r2SCAN meta-GGA run on V3W4Mo4 intermetallic (C2/m) finished: average volume per atom = 15.1 A^3/atom
r²SCAN shifted to the HSE06 gap run on cesium cadmium palladium fluoride (CsCdPdF5) (Imma) finished: refractive index na at 589 nm = 1.59, nb(589 nm) = 1.63, refractive index at 589 nm for light polarized along c = 1.63